Formula, System, Theory, Remark, Result
the reaction CH2N* → CH2* + N* on Al-terminated θ-CuAl2(001), -, RPBE//rev-vdW-DF2, not checked against measurements, reaction energy at infinite separation of the adsorbed species -0.92 eV
an O vacancy with added H near the interface of amorphous Al2O3 on bixbyite In2O3(001), 5.2 Å into the amorphous Al2O3 from interface 1, HSE06 hybrid DFT, "one site in one model; a nearby site is lower; a lower state of another sort isn't counted; a lower structure may be missing; the passivant doesn't stay bonded at the defect; binding against interstitial H probably comes from the glass's unlike sites, not an attraction; includes a wider rearrangement of the stack; not checked against measurements", binding energy (positive if bound) relative to interstitial H 4.9 Å into the amorphous Al2O3 (Fermi level at mid-gap of bixbyite In2O3) 3.27 eV
gas-phase dissociative electron attachment e⁻ + Ge(OH)(dmamp) → Ge(OH) + dmamp⁻, dmamp: 1-dimethylamino-2-methyl-2-propoxo, B2GP-PLYP-D3(BJ)//ωB97X-D3(BJ), not checked against measurements, thermodynamic threshold energy at 0 K 2.68 eV
CuAu-I ordered GaInAs2, "O_{As} center, In and Ga in alternate (001) planes (the real alloy is mostly random), charge +1, Cs symmetry, atom: the defect's O, with 1 Ga and 2 In as neighbours", r2SCAN meta-GGA, -, largest eigenvalue of the on-site force-constant matrix (all other atoms held fixed) 11.1 eV/Å²; middle eigenvalue of the on-site force-constant matrix with all other atoms held fixed 8.36 eV/Å²; smallest eigenvalue of the on-site force-constant matrix with all other atoms held fixed 2.91 eV/Å²